Calculated properties

- Fe2P-type GePd2, -3% biaxial strain in the (0001) plane: r2SCAN volume 15 Å³ per atom
- trigonal GeSi5 in P3m1, at 1.5 GPa: r2SCAN lattice constant a 3.852 Å, lattice constant c 9.426 Å, density 2.921 g/cm³, mean distance to the nearest neighbour 2.348 Å, shortest distance from Si to its first shell of neighbours 2.338 Å, longest distance from Si to its first shell of neighbours 2.389 Å